Simulation summary

When Bi₂SeCl (R3̄m) is calculated with r²SCAN+rVV10, the shear modulus is 12 GPa and the Young's modulus is 31 GPa.